r2SCAN predicts that the hydrogen interstitial in BPd9 (P-1, no. 2) has a binding energy (BE) of one additional H atom of 0.28 eV, a volume occupied by a single inserted H atom of 3.6 Å^3 and a ΔM_tot of the cell on adding one H atom of -0.97 μB.
r2SCAN gives the hydrogen interstitial in Ga2Ni4Y (P4_2/mnm, no. 136) a binding energy (BE) of one additional H atom of 0.17 eV, a volume occupied by a single inserted H atom of 1.9 Å^3 and a ΔM_tot of the cell on adding one H atom of 0.00 μB.
r2SCAN gives the hydrogen interstitial in HoRhSi3 (I4mm, no. 107) (remark: 4f moments left out) a binding energy (BE) of one additional H atom of -0.71 eV, a volume occupied by a single inserted H atom of 4.8 Å^3 and a ΔM_tot of the cell on adding one H atom of 0.00 μB.
r2SCAN gives interstitial H in MgCuAl2 (Cmcm) a binding energy (BE) of one additional H atom of -0.39 eV, a volume occupied by a single inserted H atom of 3.7 Å^3 and a ΔM_tot of the cell on adding one H atom of 0.00 μB.
r2SCAN gives the hydrogen interstitial in full-Heusler AlFe2V a binding energy (BE) of one additional H atom of -0.81 eV, a volume occupied by a single inserted H atom of 4.3 Å^3 and a ΔM_tot of the cell on adding one H atom of 0.20 μB.
r2SCAN gives the hydrogen interstitial in B4IrOs3 (P-6m2, no. 187) a binding energy (BE) of one additional H atom of -1.35 eV, a volume occupied by a single inserted H atom of 3.2 Å^3 and a ΔM_tot of the cell on adding one H atom of 0.00 μB.
r2SCAN predicts that the hydrogen interstitial in ordered Ta0.8Nb0.2C (P6_3/mmc, no. 194) has a binding energy (BE) of one additional H atom of -1.01 eV, a volume occupied by a single inserted H atom of 2.1 Å^3 and a ΔM_tot of the cell on adding one H atom of 0.00 μB.
r2SCAN gives the hydrogen interstitial in ordered ZrIn0.5Ga2.5 (I4/mmm, no. 139) a binding energy (BE) of one additional H atom of -0.76 eV, a volume occupied by a single inserted H atom of 5.2 Å^3 and a ΔM_tot of the cell on adding one H atom of 0.00 μB.
r2SCAN gives interstitial H in SmPdTl (P-62m) (remark: 4f moments left out) a binding energy (BE) of one additional H atom of 0.39 eV, a volume occupied by a single inserted H atom of 3.8 Å^3 and a ΔM_tot of the cell on adding one H atom of 0.00 μB.
r2SCAN gives the hydrogen interstitial in Ga8Ni7 (Pm-3m, no. 221) a binding energy (BE) of one additional H atom of -0.73 eV, a volume occupied by a single inserted H atom of 2.6 Å^3 and a ΔM_tot of the cell on adding one H atom of 0.00 μB.
r2SCAN predicts that the hydrogen interstitial in AcAl4Er (P6/mmm, no. 191) (remark: 4f moments left out) has a binding energy (BE) of one additional H atom of 0.43 eV, a volume occupied by a single inserted H atom of 0.8 Å^3 and a ΔM_tot of the cell on adding one H atom of 0.00 μB.
PBE gives the hydrogen interstitial in B4CoPa (Cmmm, no. 65) a binding energy (BE) of one additional H atom of -0.78 eV, a volume occupied by a single inserted H atom of 2.2 Å^3 and a ΔM_tot of the cell on adding one H atom of 0.00 μB.
PBEsol gives the hydrogen interstitial in B6Ni2Tb (Cmmm, no. 65) (remark: 4f moments left out) a binding energy (BE) of one additional H atom of -0.70 eV, a volume occupied by a single inserted H atom of 2.0 Å^3 and a ΔM_tot of the cell on adding one H atom of 0.00 μB.
r2SCAN predicts that interstitial H in SmPt2B2C (P4/mmm) (remark: 4f moments left out) has a binding energy (BE) of one additional H atom of -0.48 eV, a volume occupied by a single inserted H atom of 2.8 Å^3 and a ΔM_tot of the cell on adding one H atom of 0.00 μB.
r2SCAN predicts that the hydrogen interstitial in LaPd3 (P6_3/mmc, no. 194) has a binding energy (BE) of one additional H atom of 0.51 eV, a volume occupied by a single inserted H atom of 3.8 Å^3 and a ΔM_tot of the cell on adding one H atom of 0.00 μB.
r2SCAN predicts that the hydrogen interstitial in Pd2ScSi2 (I4/mmm, no. 139) has a binding energy (BE) of one additional H atom of -0.64 eV, a volume occupied by a single inserted H atom of 1.7 Å^3 and a ΔM_tot of the cell on adding one H atom of 0.00 μB.
r2SCAN predicts that the hydrogen interstitial in MgZn2-type BaMg2 has a binding energy (BE) of one additional H atom of 0.37 eV, a volume occupied by a single inserted H atom of 0.3 Å^3 and a ΔM_tot of the cell on adding one H atom of 0.00 μB.
r2SCAN gives the hydrogen interstitial in Al5Ba4 (P-3m1, no. 164) a binding energy (BE) of one additional H atom of 0.59 eV, a volume occupied by a single inserted H atom of -4.4 Å^3 and a ΔM_tot of the cell on adding one H atom of 0.00 μB.
r2SCAN gives the hydrogen interstitial in Dy5Pd2Sb (I4/mcm, no. 140) (remark: 4f moments left out) a binding energy (BE) of one additional H atom of 1.07 eV, a volume occupied by a single inserted H atom of 1.0 Å^3 and a ΔM_tot of the cell on adding one H atom of 0.00 μB.
r2SCAN gives the hydrogen interstitial in NiSc2 (P-62m, no. 189) a binding energy (BE) of one additional H atom of 0.85 eV, a volume occupied by a single inserted H atom of 1.0 Å^3 and a ΔM_tot of the cell on adding one H atom of 0.00 μB.
r2SCAN predicts that the hydrogen interstitial in antifluorite BBe2 has a binding energy (BE) of one additional H atom of -0.28 eV, a volume occupied by a single inserted H atom of 2.5 Å^3 and a ΔM_tot of the cell on adding one H atom of 0.00 μB.
r2SCAN gives the hydrogen interstitial in Ca3Mg4Pd12Pr3 (R3m, no. 160) (remark: 4f moments left out) a binding energy (BE) of one additional H atom of 0.56 eV, a volume occupied by a single inserted H atom of -0.8 Å^3 and a ΔM_tot of the cell on adding one H atom of 0.00 μB.
r2SCAN gives the hydrogen interstitial in Ni8Th3Y (Fmmm, no. 69) a binding energy (BE) of one additional H atom of 0.29 eV, a volume occupied by a single inserted H atom of 1.6 Å^3 and a ΔM_tot of the cell on adding one H atom of 0.00 μB.
r2SCAN predicts that interstitial H in La2SmAl6 (P6/mmm) (remark: 4f moments left out) has a binding energy (BE) of one additional H atom of 0.49 eV, a volume occupied by a single inserted H atom of -1.3 Å^3 and a ΔM_tot of the cell on adding one H atom of 0.00 μB.
r2SCAN gives interstitial H in Tb2Rh3Si5 (C2/c) (remark: 4f moments left out) a binding energy (BE) of one additional H atom of -0.46 eV, a volume occupied by a single inserted H atom of 3.5 Å^3 and a ΔM_tot of the cell on adding one H atom of 0.00 μB.
r2SCAN predicts that the hydrogen interstitial in T2-B2Mo5Si has a binding energy (BE) of one additional H atom of -0.08 eV, a volume occupied by a single inserted H atom of 2.0 Å^3 and a ΔM_tot of the cell on adding one H atom of 0.00 μB.
r2SCAN gives the hydrogen interstitial in HfNi6Sb (Fm-3m, no. 225) a binding energy (BE) of one additional H atom of -0.04 eV, a volume occupied by a single inserted H atom of 2.1 Å^3 and a ΔM_tot of the cell on adding one H atom of 0.00 μB.
r2SCAN gives the hydrogen interstitial in RhSi3Tb (I4mm, no. 107) (remark: 4f moments left out) a binding energy (BE) of one additional H atom of -0.68 eV, a volume occupied by a single inserted H atom of 4.7 Å^3 and a ΔM_tot of the cell on adding one H atom of 0.00 μB.
r2SCAN gives interstitial H in LaRh3B2 (P6/mmm) a binding energy (BE) of one additional H atom of -0.53 eV, a volume occupied by a single inserted H atom of 3.6 Å^3 and a ΔM_tot of the cell on adding one H atom of 0.00 μB.
r2SCAN gives the hydrogen interstitial in Al4LaPr (F-43m, no. 216) (remark: 4f moments left out) a binding energy (BE) of one additional H atom of -0.13 eV, a volume occupied by a single inserted H atom of 3.2 Å^3 and a ΔM_tot of the cell on adding one H atom of 0.00 μB.
r2SCAN predicts that the hydrogen interstitial in Re2Si2Ta (I4/mmm, no. 139) has a binding energy (BE) of one additional H atom of -0.45 eV, a volume occupied by a single inserted H atom of 2.5 Å^3 and a ΔM_tot of the cell on adding one H atom of 0.00 μB.
r2SCAN predicts that the hydrogen interstitial in Ga4PdSc (Cmcm, no. 63) has a binding energy (BE) of one additional H atom of -0.55 eV, a volume occupied by a single inserted H atom of 5.7 Å^3 and a ΔM_tot of the cell on adding one H atom of 0.00 μB.